DFT results

β-(In₀.₁₂₅Ga₀.₈₇₅)₂O₃/β-Al₁.₂₅In₀.₂₅Ga₀.₅O₃ heterojunction, coherently strained to (2̄01)-oriented β-Ga₂O₃ by a dielectric-dependent hybrid + SOC (remark: this method failed a lab check: barrier for holes) → barrier height for holes going from β-(In0.125Ga0.875)2O3 to β-Al1.25In0.25Ga0.5O3 0.293 eV
P4/nmm BaZrN2(001) on P63/mmc InGaO3(11-20) by r²SCAN+rVV10 → work of separation 2.16 J/m2, shortest distance across the interface 2.14 Å, interface dipole -3.48 eV
Fm3̄m Co₂FeAl(110)/R3c BiFeO₃(112̄0) interface by r²SCAN+rVV10 (remark: this method failed a lab check: work of separation) → work of separation 2.20 J/m2
Al0.5Ga0.5As0.75P0.25/AlAs on GaAs(110) by HSE06 + SOC → barrier height for electrons going from Al₀.₅Ga₀.₅As₀.₇₅P₀.₂₅ to AlAs -0.194 eV, barrier height for holes going from Al₀.₅Ga₀.₅As₀.₇₅P₀.₂₅ to AlAs 0.200 eV, calculated bandgap of Al₀.₅Ga₀.₅As₀.₇₅P₀.₂₅ 1.962 eV, calculated bandgap of AlAs 1.969 eV